Computed values

Task: estimate the TASK on r²SCAN+rVV10 geometries result for a shorted capacitor of wurtzite Al0.67Sc0.33N (0001) between C-ended TiC(111) electrodes (8 cation planes thick, ordered alloy with zigzag chains of the rarer cation, rock-salt TiC strained to fit the film, single domain) (remark: not checked against measurements; the electrode is strained by up to 7.1%; an electrode reconstructed; an interface reacted; a band edge is near the Fermi level in r2SCAN+rVV10, so carriers may spill into the film).
Answer: normal component of the electric field within the film (negative if directed against the polarisation) -9.7 MV/cm

Q: What does LAK on r²SCAN geometries give for 3C-SiC (F-43m) with Te on 3.12% of the Si sites (1.5×10²¹ cm⁻³) (periodic array of neutral dopants, at the undoped r2SCAN lattice, site symmetry -43m, no spin-orbit coupling) (remark: the same calculation in HSE06 missed its lab check; another form is close in energy, and other methods may prefer it)?
A: The εF − εv is 2.834 eV, the electron Drude effective mass is 0.435 m_e and the plasma energy Ep without background dielectric screening is 3.10 eV.

Q: What does r²SCAN-D4//ωB97X-D3(BJ) give for the gas-phase dissociation BMe2Cl → BMeCl + CH3 (remark: not checked against measurements)?
A: The bond dissociation energy D_0 is 4.13 eV.

Task: estimate the DFT-r2SCAN result for an O self-interstitial (O_i) in bixbyite indium sesquioxide (space group Ia-3) (charge 0, C1 symmetry, atom: the defect's O, with 1 O and 2 In as neighbours).
Answer: on-site IFC along the stiffest principal axis (rest of the lattice fixed) 27.9 eV/Å², second-largest eigenvalue of the single-atom Hessian (all other atoms frozen) 15.2 eV/Å² and smallest eigenvalue of the on-site force-constant matrix with all other atoms held fixed 2.54 eV/Å²

Task: estimate the ωB97M(2)//PBE0-D3(BJ) result for the gas-phase reaction Si(NEtMe)4 → Si(NEtMe)3 + NEtMe (remark: not checked against measurements).
Answer: bond dissociation enthalpy at 298 K 420.4 kJ mol⁻¹

Q: What does DFT-HSE06 give for Pd in an interstitial position (Pd_i) in PbZrO3 (lead zirconium oxide) (space group Pbam) (remark: this charge state isn't settled)?
A: The shortest Pd–O bond length, q = +4 is 2.01 angstrom, the shortest Pd–O bond length, q = +3 is 2.01 angstrom, the shortest Pd–O bond length, q = +2 is 2.02 angstrom, the shortest Pd–O bond length, q = +1 is 2.12 angstrom, the shortest Pd–O bond length, q = 0 is 2.09 angstrom and the shortest Pd–O bond length, q = -2 is 2.30 angstrom.

Task: estimate the DFT-HSE06 result for an O vacancy with added N near the interface of amorphous HfO2 on amorphous InGaZn4O7 (0.9 Å into the amorphous InGaZn4O7 from interface 2) (remark: one site in one model).
Answer: net spin magnetic moment in charge state +1 0.00 μ_B, distance from the N atom to its nearest bonded neighbor, O, in the +1 charge state 1.471 angstrom and IAO charge of the N atom, charge state +1 -0.89 e

Q: What does HSE06 on r²SCAN+rVV10 geometries give for Ga-doped monoclinic Hf0.5Zr0.5O2 (P21/c) with Ga on 6.25% of cation sites and charge-compensating vacancies on 1.56% of O sites (εxx = εyy = -1% referred to the polar phase's (111) plane, this phase's own lowest-energy orientation, one SQS realization, Hf15Zr15Ga2O63) (remark: not checked against measurements; the monoclinic phase is strongly distorted)?
A: The calculated energy band gap (counting any defect levels) is 5.77 eV.

Task: estimate the a collision-limit estimate on ωB97M(2)//PBE0-D3(BJ) result for the gas-phase reaction GeH3(SiH3) → GeH3 + SiH3 (remark: not checked against measurements).
Answer: upper-limit estimate of log10(k∞ / s⁻¹) at T = 200 °C -16.0, upper-limit estimate of log10(k∞ / s⁻¹) at T = 300 °C -10.1 and upper-limit estimate of log10(k∞ / s⁻¹) at T = 400 °C -6.0

Task: estimate the optB88-vdW//r²SCAN+rVV10 result for the reaction [C3H4F3S]* + MoO2Cl2 → Cl* + [C3H4F3S]MoO2Cl at a full inhibitor layer of CF3C2H4SH (bound by CF3C2H4SH + NH2* → C3H4SF3* + NH3; 3.4 per nm²), less one molecule per cell, on amorphous Si3N4 with 4.3 NH2 and 4.3 NH per nm² (1.16 nm² cell) (remark: not checked against measurements; its edge-sharing tetrahedra may be unusually reactive; one patch of a glass that a learned potential made; the by-product is still bonded; the reference layer relaxed to a lower form; the slab has a lower form).
Answer: reaction energy ΔEr from isolated reactants to the intermediate before by-product release 0.57 eV

Q: What does HISS give for an Ag-on-Hf substitution (Ag_Hf) in baddeleyite-type hafnium dioxide (total spin moment of 1 μB in the +2 charge state and 0 μB in the +1 charge state, with a metastable structure in the +1 charge state) (remark: such values missed their lab check)?
A: The vertical emission energy for radiative electron capture at charge state +2 is 4.52 eV.

Q: What does r²SCAN+rVV10 give for t-phase HfO2 (P42/nmc) with 6.25% Mg (cation-site basis) and 3.12% compensating O vacancies (O-site basis) (εxx = εyy = 0% referred to the polar phase's (111) plane, this phase's own lowest-energy orientation, one SQS realization, Hf30Mg2O62) (remark: not checked against measurements; the tetragonal cell is distorted, and is tetragonal only on average)?
A: The mean high-frequency relative permittivity is 4.62.

Task: estimate the LAK on r²SCAN geometries result for an O atom (bonded to 1 In, 2 Ga and 1 Zn; to 1 In and 2 Ga without the defect; 3.56 Å from the defect) at an O vacancy (charge 0; the missing O was bonded to 3 In and 1 Zn; nearest metals In at 1.7 Å, Zn at 1.7 Å, In at 2.3 Å, In at 2.6 Å and Ga at 3.6 Å) in non-crystalline InGaZnO4 (remark: such values missed their lab check; a learned potential made the glass).
Answer: ¹⁷O quadrupole coupling constant (C_Q) 3.54 MHz

Q: What does RPBE on rescaled r²SCAN geometries give for a free-standing wire, 0.85 nm across and running along [2-1-10], of WC (tungsten monocarbide) (space group P-6m2) (16-atom W8C8 repeat unit) (remark: functionals differ widely on its moments; its moments gain little, and may vanish with more k-points)?
A: The Fermi-level DOS per atom is 0.401 states/(eV atom).

Task: estimate the transition-state theory on r²SCAN+rVV10 result for the reaction [C4H9S]* + Zr(NMe2)4 → NMe2* + [C4H9S]Zr(NMe2)3* (Zr(NMe2)4 = tetrakis(dimethylamido)zirconium) at a full inhibitor layer of butanethiol (bound by BuSH → C4H9S* + ½ H2; 6.1 per nm²) on bare Cu(111) (1.48 nm² cell, gas at 10 Pa) (remark: not checked against measurements; a higher saddle may lie on the way; a product has no bond to the surface, and might desorb; a surface atom is drawn up, over an unknown barrier; an inhibitor lifts off the surface, over an unknown barrier; from a constrained structure, not a true saddle; the product can fall back, so it assumes a further step that takes 1 s; with estimated vibrations).
Answer: lg(r_net / s⁻¹) per site, competing pathways excluded, T = 150 °C -46.7, lg(r_net / s⁻¹) per site, competing pathways excluded, T = 250 °C -41.1 and lg(r_net / s⁻¹) per site, competing pathways excluded, T = 350 °C -37.3

Q: What does r²SCAN + T-matrix and Boltzmann transport give for Be on Al's site in alpha-Al2O3 (space group R-3c) (charge +3, Be relaxed off the site, no free-carrier scattering, 1e20 defects/cm³) (remark: this method missed its lab check on dopants that give free carriers)?
A: The mean phonon-defect scattering rate τ⁻¹ at 2 THz from the mass perturbation VM alone is 0.030 ns⁻¹, the mean phonon-defect scattering rate τ⁻¹ at 3 THz from the mass perturbation VM alone is 0.15 ns⁻¹, the mean phonon-defect scattering rate τ⁻¹ at 4 THz from the mass perturbation VM alone is 0.49 ns⁻¹, the mean phonon-defect scattering rate τ⁻¹ at 6 THz from the mass perturbation VM alone is 2.8 ns⁻¹, the mean phonon-defect scattering rate τ⁻¹ at 8 THz from the mass perturbation VM alone is 12 ns⁻¹ and the mean phonon-defect scattering rate τ⁻¹ at 12 THz from the mass perturbation VM alone is 20 ns⁻¹.

Q: What does DFT-PBEsol give for wz-Al0.75Sc0.25N with Zr and compensating vacancies on 6.25% and 2.08% of the cation lattice sites, respectively ((0001) film, biaxial strain ε = +3%, one quasi-random cation arrangement in an Al32Sc12Zr3N48 cell) (remark: the same calculation in r2SCAN+rVV10 missed its lab check; linear only in small fields; functionals disagree widely)?
A: The thickness-mode electromechanical coupling coefficient kt² is 38.5 %.

Q: What does PBE0-D3(BJ)//ωB97X-D3(BJ) give for the Br-loss channel forming MoOBr3⁻ in DEA to gaseous MoOBr4 (remark: not checked against measurements)?
A: The 0 K thermochemical threshold energy is -1.74 eV.

Q: What does r²SCAN-D4//ωB97X-D3(BJ) give for the loss of OH from CoO(OH)2 to give CoO(OH) in the gas phase (remark: not checked against measurements; the double hybrid and the other functionals disagree)?
A: The bond dissociation energy D_0 is 2.82 eV.

Q: What does RPBE + harmonic transition-state theory on rescaled rev-vdW-DF2 geometries and vibrations give for inward hopping of C atoms at the NiAl(110) surface with Al/Ni termination (1.4 C atoms/nm², from the lowest-energy site within 2.15 Å below the surface to the lowest-energy site at a depth of 2.15–4.3 Å) (remark: not checked against measurements; a whole plane shifted sideways, so it may depend on the slab's size)?
A: The decadic logarithm of the 200 °C rate coefficient in s⁻¹ is 3.7, the decadic logarithm of the 300 °C rate coefficient in s⁻¹ is 5.4 and the decadic logarithm of the 400 °C rate coefficient in s⁻¹ is 6.5.

Q: What does r²SCAN + SOC + Boltzmann transport with a constant mean free path give for LuCd2 (space group P6/mmm) (r2SCAN structure) (remark: not checked against measurements; the lattice has imaginary phonons at 295 K in one or more functionals)?
A: The orbital contribution to the transverse MR ratio (3-axis avg., B·λ = 100 T·nm) is 0.73 %, the orbital contribution to the transverse MR ratio (3-axis avg., B·λ = 1000 T·nm) is 21 %, the longitudinal orbital MR ratio [ρ(B) − ρ(0)]/ρ(0) at Bℓ = 100 T nm, three-axis mean is 0.26 % and the longitudinal orbital MR ratio [ρ(B) − ρ(0)]/ρ(0) at Bℓ = 1000 T nm, three-axis mean is 8.6 %.

Q: What does ωB97M-V//ωB97X-D3(BJ) give for the gas-phase DEA reaction CrO2H2 + e⁻ → Cr(O)H2 + O⁻ (remark: not checked against measurements; unsure, as CCSD(T) disagrees; the double hybrid and the other functionals disagree)?
A: The 0 K thermochemical threshold energy is 2.96 eV.

Task: estimate the DFT-r2SCAN result for polar orthorhombic (Pca21) ZrO2 with Sc on 3.12% of the cation sites and V on 3.12% of the cation sites (σ = 0, single SQS configuration, Zr30ScVO64) (remark: not checked against measurements).
Answer: VRH bulk modulus 188 GPa and arithmetic mean of the Voigt and Reuss shear moduli 96 GPa

Task: estimate the B2GP-PLYP-D3(BJ)//ωB97X-D3(BJ) result for the gas-phase dissociative ionization e⁻ + GeMe(vinyl) → Ge(vinyl) + CH3⁺ + 2 e⁻ (remark: not checked against measurements).
Answer: 0 K thermochemical threshold energy 12.51 eV

Q: What does r²SCAN with semicore states give for an O atom (bonded to 2 In, 1 Ga and 1 Zn at 1.88 to 2.25 Å) in amorphous 3:1:2 indium-gallium-zinc oxide (defect-free quenched configuration #7) (remark: such values missed their lab check; a learned potential made the glass)?
A: The ¹⁷O quadrupole coupling constant (C_Q) is 1.54 MHz.

Task: estimate the r²SCAN-D4//ωB97X-D3(BJ) result for the prereaction complex for the ligand exchange MoCl4(g) + AlH(CH3)2(g) → MoHCl3(g) + Al(CH3)2Cl(g) (triplet state) (remark: not checked against measurements).
Answer: ΔH(298 K) relative to separated reactants -48.3 kJ mol⁻¹

Q: What does r²SCAN-D4//PBE0-D3(BJ) give for the gas-phase reaction Zn(vinyl)Cl → ZnCl + vinyl (remark: not checked against measurements)?
A: The bond dissociation enthalpy at 298 K is 319.1 kJ mol⁻¹.

Task: estimate the LAK + Landauer transport result for F_i at the Σ3 (112)[1-10] STGB in CsCl-type RuAl (segregant areal density 4.59 nm^-2) (remark: the same calculation in r2SCAN missed its lab check on pure metals' clean boundaries; may not be converged).
Answer: change in specific resistance relative to the clean grain boundary 1 fΩ m², specific resistance 1.70 fΩ m², average probability of electron reflection 69.9 % and conductance per area from the Landauer formula 0.4109 ×10¹⁵ S/m²

Q: What does DFT-r2SCAN give for 1/6[11-2](111) slip in InAs (indium monoarsenide) (space group F-43m) (glide set, 3% tensile strain normal to the slip plane, including the work done against the constant normal stress)?
A: The slip vector magnitude is 2.494 angstrom.

Q: What does binary-encounter-Bethe (BEB) theory on Hartree-Fock orbitals with an ωB97M-V threshold give for gaseous GaMe2(OSiH3) (name: dimethyl(siloxo)gallium) (remark: not checked against measurements)?
A: The total electron ionization cross section at 70 eV is 13.9 Å², the total electron ionization cross section at 100 eV is 13.6 Å², the total electron ionization cross section at 200 eV is 11.0 Å², the total electron ionization cross section at 500 eV is 6.62 Å² and the total electron ionization cross section at 1000 eV is 4.10 Å².

Q: What does optB88-vdW//rev-vdW-DF2 give for Rh(CH2CHCH2)3_ads + H_ads → Rh(CH2CHCH2)2_ads + CH3CHCH2_ads over MnP-type RhSi(011) with Si termination (cell axes b < a < c) (remark: the same calculation in rev-vdW-DF2 missed its lab check; the saddle is only one stage's, and another may be higher; the barrier may be too low, as DFT didn't follow the whole path; DFT didn't follow the whole path)?
A: The activation barrier from reactants adsorbed at infinite separation is 1.05 eV.

Q: What does r²SCAN+rVV10 give for the reaction Ga (adatom) + In (top layer) → Ga (top layer) + In (adatom) (an adatom's exchange into the top layer) on unpassivated clean InAs(110) surface (lateral cell area of 1.57 nm²) (remark: not checked against measurements)?
A: The forward reaction barrier, Ea,fwd is 0.90 eV and the barrier for the reverse reaction is 1.25 eV.